DFT results

| Compound | Space group | System | Theory | Average volume per atom [Å3/atom] |
|---|---|---|---|---|
| Pb$_2$Fe$_3$La | No. 191 | pressure: 3 GPa | PET-OMat-S (machine-learned potential) | 20.1 |